Calculated properties

A Si atom (bonded to 3 Si at 2.34 to 2.40 Å and 1 Al at 2.38 Å; bonded to the added Al; 1.7 Å into the Si from the Si/SiO2 interface at the channel's upper face) at a Si dangling bond (backed by two Si and one O) with Al in place of the Si (charge 0; 0.7 Å into the Si from the Si/SiO2 interface at the channel's upper face) in a stack of HfO$_2$ on Si(001) with an interfacial SiO$_2$ layer was studied in HSE06 ΔSCF (remark: atoms' shifts narrowly missed their lab check; one small model of the interface; the frozen core made Si's shifts 12% too large in test molecules), where its Si 2p core-level shift (CLS) referenced to the same atom in the defect-free cell equals -0.26 eV.
A Si atom (bonded to 3 O at 1.63 to 1.66 Å and 1 Si at 2.51 Å; 1.4 Å from the defect's centre; 4.8 Å into the amorphous SiO2 from the electrode's outer plane) at an O vacancy (3.8 Å into the amorphous SiO2 from the electrode's outer plane) in a stack of Ru(0001)/a-SiO$_2$/Ru(0001) stack with 1.1 extra O atoms per nm² was studied in r2SCAN ΔSCF (remark: atoms' shifts narrowly missed their lab check; one small model of the interface; the frozen core made Si's shifts 12% too large in test molecules), where its Si 2p core-level shift (CLS) referenced to the same atom in the defect-free cell equals -1.00 eV.